In experiments on CePt (Cmcm), the formation enthalpy is -1.076 eV/atom (298 K, high temperature calorimetry). Within PET-OMat (a learned potential that was trained on PBE), at its own relaxed structure and not DFT's, orthorhombic CePt [Cmcm] is found to have an energy of formation of -1.1 eV/atom.

Experiment gives TbN (Fm-3m) a formation enthalpy of -332 kJ/mol (rock salt). Within AM05, cubic TbN [Fm-3m] is found to have an energy of formation of -1.7 eV/atom.

Experimentally, MnF2 (P42/mnm) has a formation enthalpy of -189 kcal/mol (single crystal, 298 K). rutile MnF2 was studied in LDA, where its energy of formation equals -2.2 eV/atom.

monoclinic SnNb2O6 [C2/c] was studied in PBEsol, where its energy of formation equals -2.4 eV/atom.

In the lab, Ca2MgSi2O7 (P-421m) shows a formation enthalpy of -926.2 kcal/mol (akermanite, 298 K). melilite-type Ca2MgSi2O7 was studied in r2SCAN+D3, where its energy of formation equals -3.3 eV/atom.

Within HSE06, hexagonal Bi3(TeO6)(BO3) [P63] is found to have an energy of formation of -1.4 eV/atom.

defect chalcopyrite HgGa2S4 was studied in optB86b-vdW, where its energy of formation equals -0.6 eV/atom.

monoclinic Na2In2GeS6 [Cc] was studied in HSE06, where its energy of formation equals -0.9 eV/atom.